Computed values

r2SCAN+D4 run on CuScCl₄ (P2/c) finished: E_form = -1.8 eV atom⁻¹
r2SCAN+D4 run on La₂GeBr₂ (R3̄m) finished: E_form = -1.8 eV atom⁻¹
DFT (r2SCAN) run on omega-phase Zr finished: E_form = 0.0 eV atom⁻¹
r2SCAN+rVV10 run on Pb2ThSi2O8 (R-3m) finished: E_form = -2.8 eV atom⁻¹
DFT (r2SCAN) run on SrIn₄ (Imma) finished: E_form = -0.4 eV atom⁻¹
r2SCAN+rVV10 run on InAlSiS4 (I222) finished: E_form = -0.9 eV atom⁻¹
r2SCAN+D4 run on Cu₂CdGeF₈ (Cmmm) finished: E_form = -2.0 eV atom⁻¹
HSE06+D3 run on Cd₂PI (Pmc2₁) finished: E_form = -0.3 eV atom⁻¹
r2SCAN+rVV10 run on MoO3·H2O (P21/c) finished: E_form = -1.7 eV atom⁻¹; vs expt.: H2MoO4 (P-1): formation enthalpy = -1046 kJ/mol (white form)
DFT (r2SCAN) run on Zr₂ZnAl₃ (R3̄m) finished: E_form = -0.6 eV atom⁻¹
DFT (r2SCAN) run on KTl₂ (Fd3̄m) finished: E_form = -0.1 eV atom⁻¹
r2SCAN+rVV10 run on Ga₂O₃ (Cmc2₁) finished: E_form = -2.0 eV atom⁻¹; vs expt.: Ga2O3 (β, monoclinic, C2/m): formation enthalpy = -1089.1 kJ/mol
r2SCAN+rVV10 run on CaSiF6 (R-3) finished: E_form = -3.8 eV atom⁻¹; vs expt.: CaSiF6 (tetragonal): formation enthalpy = -2824 kJ/mol (298.15 K)
r2SCAN+rVV10 run on CsCl-type LiPb finished: E_form = -0.3 eV atom⁻¹; vs expt.: formation enthalpy = -61.2 kJ/mol (β-brass type, 298 K)
DFT-PBEsol run on rock salt CuBr finished: E_form = -0.1 eV atom⁻¹; vs expt.: CuBr (A): formation enthalpy = -25 kcal/mol (298 K)
r2SCAN+rVV10 run on In(OH)F₂ (Pnma) finished: E_form = -2.2 eV atom⁻¹
r2SCAN+rVV10 run on Na₄BaAs₂ (R3̄m) finished: E_form = -0.8 eV atom⁻¹
r2SCAN+rVV10 run on BiF₄ (Cmce) finished: E_form = -2.2 eV atom⁻¹
DFT (r2SCAN) run on Mg₂ZnBN₃ (P6₃/mmc) finished: E_form = -0.9 eV atom⁻¹
DFT (r2SCAN) run on Ca₃Pb (Pm3̄m) finished: E_form = -0.5 eV atom⁻¹
DFT (r2SCAN) run on Rb₂Li₂HfSe₄ (C2/m) finished: E_form = -1.5 eV atom⁻¹
DFT-PBE run on Zr₃NbCuAl (C2) finished: E_form = -0.2 eV atom⁻¹
DFT (r2SCAN) run on LiTmO₂ (P2₁/c) finished: E_form = -3.3 eV atom⁻¹
DFT (r2SCAN) run on ThSe (P-6m2) finished: E_form = -1.6 eV atom⁻¹